Computed values

1. bare TiN(100), reaction MoCl5 → MoCl4* + Cl* at a full inhibitor layer of 1,3-diisopropylimidazol-2-ylidene (bound by IiPr → C9H15N2* + ½ H2; 1.7 per nm²), less one molecule per cell,, 1.78 nm² cell, gas at 10 Pa: transition-state theory on r²SCAN+rVV10 (remark: not checked against measurements; its electronic state is in doubt; with estimated vibrations) Arrhenius activation energy at 400 °C, relative to the adsorbed state 0.92 eV, log10(A / s⁻¹) for the reaction from the adsorbed state at 400 °C 13.2, log10 of the surface reaction rate constant relative to the adsorbed state, k in s⁻¹, T = 400 °C 6.4, log10 of the reverse rate constant in s⁻¹ at 400 °C 5.6, log10(forward TOF / s⁻¹) at 400 °C, without the back reaction 4.1
2. amorphous HfO2 with 6.7 F per nm², tricarbonyl(2,3-dimethylbutadiene)ruthenium adsorbed, 1.19 nm² cell: ωB97M-V//r²SCAN+rVV10 (remark: not checked against measurements; one patch of a glass that a learned potential made; the slab has a lower form) E$_{ads}$ of the molecule (negative = bound) -1.18 eV
3. methyl-functionalized amorphous SiO$_2$ (model of SiOCH) with 2.8 Si-CH$_3$/nm² and 1.4 OH/nm², reaction [C2H3O2]* + Ru(C6H6)(chd) → [C2H3O2]Ru(C6H6)* + chd (Ru(C6H6)(chd) = (benzene)(1,3-cyclohexadiene)ruthenium) at a full inhibitor layer of acetic acid (bound by AcOH + OH* → C2H3O2* + H2O; 0.7 per nm²), 1.45 nm² cell, gas at 10 Pa: transition-state theory on HSE06-D3(BJ)//r²SCAN+rVV10 (remark: not checked against measurements; from a constrained structure, not a true saddle; one patch of a glass that a learned potential made; the products lie above the transition state; the separated products may be too high; the slab may have a lower form; with estimated vibrations) log10 of the net turnover frequency in s⁻¹ at 150 °C, neglecting competing reactions -34.3
4. bare W(110) slab, H2 adsorbed on a full inhibitor layer of (dimethylamino)trimethylsilane (bound by SiMe3(NMe2) → SiC5H14N* + ½ H2; 2.0 per nm²), 1.48 nm² cell: transition-state theory on r²SCAN+rVV10 (remark: this method missed its lab check on layers' densities and losses) base-10 logarithm of the Arrhenius A factor for non-dissociative desorption in s⁻¹ at 250 °C 11.6, decadic logarithm of the molecular desorption rate constant in s⁻¹ at 150 °C 12.2, decadic logarithm of the molecular desorption rate constant in s⁻¹ at 250 °C 12.1, decadic logarithm of the molecular desorption rate constant in s⁻¹ at 350 °C 12.0, decadic logarithm of the molecular desorption rate constant in s⁻¹ at 450 °C 12.0
5. bare Cu(111) slab, reaction [C6H6N]* + CoCp(CO)2 → C5H5* + [C6H6N]Co(CO)2 (CoCp(CO)2 = dicarbonyl(cyclopentadienyl)cobalt) at a full inhibitor layer of aniline (bound by aniline → C6H6N* + ½ H2; 5.4 per nm²), less one molecule per cell,, 1.48 nm² cell: rev-vdW-DF2//r²SCAN+rVV10 (remark: not checked against measurements; a higher saddle may lie on the way; a lower path may exist; an inhibitor lifts off the surface, over an unknown barrier; from a constrained structure, not a true saddle) ΔE$_{TS}$ (vs. separated reactants) 2.32 eV, activation barrier from the adsorbed state 2.72 eV
6. Ru(0001), with a full layer of H in fcc hollows, RuO4 adsorbed, 1.01 nm² cell: r²SCAN+rVV10 (remark: a lower, reacted state exists; includes a rearrangement of the surface) shift in the slab cell's dipole moment caused by adsorption (positive end towards vacuum counted as positive) -0.34 e Å, work-function shift on adsorption 0.60 eV, ZPE correction to the adsorption energy 0.01 eV